Calculated properties

* Ag2YZn2 in I4/mmm, -2.4% isotropic strain within the (110) plane: DFT-PBEsol (remark: without LO-TO splitting) highest zone-center phonon 260 cm-1
* O2PbS2SrZn2 in P3m1: rVV10 (remark: without LO-TO splitting) highest zone-center phonon 554 cm-1
* MnPtS4 in P-1: PBE0 (remark: doubtful) theoretical band gap 0.80 eV
* Cl4InK in I-4: DFT-r2SCAN hole mass (harmonic mean over directions) 1.493 m_e
* HgS2SeZn2 in Imm2: DFT-PBEsol (remark: doubtful) mean lattice thermal conductivity at 300 K 2.344 W/(m K), mean lattice thermal conductivity at 300 K with a single isotope of each element 2.394 W/(m K)
* Ga2InP3 in Cmc21, -1.2% isotropic strain within the (100) plane: DFT-r2SCAN longest distance from P to its first shell of neighbours 2.536 Å, strain normal to the (100) plane 0.757 %
* Br3I3K2LiSc in Cm: DFT-r2SCAN mean distance from Br to its 2 nearest neighbours 2.683 Å, mean distance from I to its 2 nearest neighbours 2.971 Å
* ordered Cs0.5Na0.5HI2 in I422: DFT (LDA) formation energy -0.98 eV/atom
* InSSeZr in R3m: BEEF-vdW density of states within about 0.2 eV of the Fermi level 0.525 states/eV per atom, mean Fermi velocity 4.345 10⁵ m/s
* ordered Ta1.5Nb0.5C in Pm: DFT-r2SCAN formation energy -0.71 eV/atom
* Fe2CoSn in F-43m: AM05 volume 12.7 Å³/atom
* ordered Ba0.5Sr0.5TaNO2 in I4mm: DFT-r2SCAN (remark: doubtful: the cell and its end members may not have kept one structure) energy of mixing from SrTaNO2 and BaTaNO2 in the P4mm structure 5.714 meV/atom